Within r²SCAN, ZrNiAuSi2 in I-4m2 (on the lattice of ZrNiCuSi2) is found to have a compression modulus of 256 GPa. Within GGA-PBEsol, KNaAl2Ge2 in P4mm (at 2 GPa) is found to have a volume strain εV of -6.146 %. Hg1 Te3 Zn2 in P1 was studied in Stillinger-Weber (force field), where its volume equals 28 Å3/atom. Within HISS, O4 Ti1 V1 in Pmn2_1 is found to have a largest single-site spin moment (m_max) of 0.864 μ_B. Within GGA-PBEsol, LiNbRhIn in F-43m (on the lattice of LiNbRhAl) is found to have a computed band-gap energy of 0.5 eV. Within GGA-PBEsol, Al4 Co2 Ni1 Ru1 in P4/mmm (+1.2% isotropic strain within the (100) plane) is found to have a volume of 12 Å3/atom. Fe2Au5Si in Pbam was studied in optB88-vdW (remark: not the ground state), where its near-Fermi-level density of states (DOS, window half-width ≈ 0.4 eV) equals 0.830 states/eV per atom, its spin polarisation in the vicinity of the Fermi level equals -62.38 % and its largest single-site spin moment (m_max) equals 2.873 μ_B. Within GGA-PBEsol, Al1 Cu2 Ti1 in P4/mmm is found to have a near-Fermi-level density of states (DOS, window half-width ≈ 0.2 eV) of 0.629 states/eV per atom, a Fermi-surface average of vF of 4.623 10⁵ m/s, a spin polarisation in the vicinity of the Fermi level of 2.96 % and a largest single-site spin moment (m_max) of 0.496 μ_B. Within HISS, Mn1 S3 Se3 Ti2 in Cm is found to have a largest single-site spin moment (m_max) of 3.754 μ_B. Within HSEsol, Al4 Cu2 Ir1 in Cmmm is found to have a computed band-gap energy of 0.0 eV. Ca2TiBiSe6 in R-3 was studied in PET-OMat-S (machine-learned potential), where its elastic stiffness constant C44 equals 16.29 GPa, its polycrystalline Poisson's ratio ν (Hill average) equals 0.355, its vL (polycrystal) equals 3.623 km/s, its transverse elastic wave velocity in the polycrystal equals 1.716 km/s and its Debye temperature from elastic constants equals 189.7 K. Within PBEsol+DMFT, Cr1 Ir4 Ta8 V3 in Pm-3m is found to have a largest local d moment surviving at long times in the paramagnet of 0.118 μ_B, a max. instantaneous d moment of 1.756 μ_B and a mass enhancement factor of 1.058.